vacuum-separated ZrO$_{2}$ (110) slab containing 8 cation planes and constructed from the non-centrosymmetric orthorhombic structure (space group Pca2_1), polar axis along c, clean surfaces by r²SCAN+rVV10 (remark: this method missed its lab check) → Δd_1,2/d$_{bulk}$ (cation layers counted from the surface, average of both surfaces) -17.2 %, Δd_2,3/d$_{bulk}$ (cation layers counted from the surface, average of both surfaces) 8.0 %, Δd_3,4/d$_{bulk}$ (cation layers counted from the surface, average of both surfaces) -5.6 %, Δd_4,5/d$_{bulk}$ (cation layers counted from the surface, average of both surfaces) 3.5 %
vacuum-separated HfO$_{2}$ (001) slab containing 6 cation planes and constructed from the non-centrosymmetric orthorhombic structure (space group Pca2_1), polar along c, added F⁻/H⁺ ion pairs at 1 per 26 Å² cell, anion on the positive face and cation on the negative by r²SCAN+rVV10 (remark: not checked against measurements) → expansion (+) or contraction (−) of the 1–2 cation layer spacing relative to bulk (numbering starts at the face the polarization points toward) -5.5 %, expansion (+) or contraction (−) of the 2–3 cation layer spacing relative to bulk (numbering starts at the face the polarization points toward) -0.8 %, expansion (+) or contraction (−) of the 3–4 cation layer spacing relative to bulk (numbering starts at the face the polarization points toward) -0.6 %, expansion (+) or contraction (−) of the 4–5 cation layer spacing relative to bulk (numbering starts at the face the polarization points toward) 0.4 %, expansion (+) or contraction (−) of the 5–6 cation layer spacing relative to bulk (numbering starts at the face the polarization points toward) -1.3 %
unsupported (001) nanosheet comprising 7 cationic layers of m-Hf$_{0.5}$Zr$_{0.5}$O$_{2}$ (P21/c), interleaved Hf and Zr atomic planes, adsorbate-free by r²SCAN+rVV10 (remark: this method missed its lab check) → interlayer relaxation between cation layers 1 and 2 relative to the bulk (numbered from the surface with the higher vacuum level) 1.6 %, interlayer relaxation between cation layers 2 and 3 relative to the bulk (numbered from the surface with the higher vacuum level) 1.3 %, interlayer relaxation between cation layers 3 and 4 relative to the bulk (numbered from the surface with the higher vacuum level) 0.9 %, interlayer relaxation between cation layers 4 and 5 relative to the bulk (numbered from the surface with the higher vacuum level) 1.0 %, interlayer relaxation between cation layers 5 and 6 relative to the bulk (numbered from the surface with the higher vacuum level) 1.3 %, interlayer relaxation between cation layers 6 and 7 relative to the bulk (numbered from the surface with the higher vacuum level) 1.6 %